DFT results

1. Y3ScGa2Se6 [Cm]: DFT (PBEsol) mean density of states in a window of roughly ±0.4 eV centred on EF 0.476 states/eV per atom
2. LaMnAl4 [Pmma]: DFT (PBEsol) mean density of states in a window of roughly ±0.4 eV centred on EF 0.557 states/eV per atom, degree of spin polarisation around EF -48.53 %, largest atomic spin magnetic moment 1.590 μ_B
3. Mg3WNi12 [P4/mmm]: PBEsol+SOC mean density of states in a window of roughly ±0.4 eV centred on EF 0.991 states/eV per atom, largest atomic spin magnetic moment 0.405 μ_B, maximum absolute m_orb over all atomic sites 0.039 μ_B
4. Sn4S5Se2Te [P3m1], -0.75% uniaxial strain along [11-20]: rev-vdW-DF2 mean density of states in a window of roughly ±0.4 eV centred on EF 0.191 states/eV per atom, energy relative to the unstrained structure 0.341 meV atom⁻¹, uniaxial stress (+ tensile, − compressive) -0.589 GPa
5. Hf2Co3Ge [P63/mmc]: BEEF-vdW mean density of states in a window of roughly ±0.4 eV centred on EF 0.879 states/eV per atom
6. IrPtNi4Al6 [I4mm]: MS2 mean density of states in a window of roughly ±0.4 eV centred on EF 0.426 states/eV per atom
7. Ti2Ni2SiGe [P21/m], at 8 GPa: r2SCAN meta-GGA (remark: doubtful: the average over energy may be far from the value at the Fermi level itself, and can even change the other way) mean density of states in a window of roughly ±0.4 eV centred on EF 0.448 states/eV per atom
8. Sc3IrZn2 [I4/mmm], +2% biaxial strain in the (001) plane, other dimensions held: DFT (PBEsol) mean density of states in a window of roughly ±0.4 eV centred on EF 0.612 states/eV per atom, energy relative to the unstrained structure 9.686 meV atom⁻¹, average in-plane stress (σxx + σyy)/2 (tensile > 0) 4.562 GPa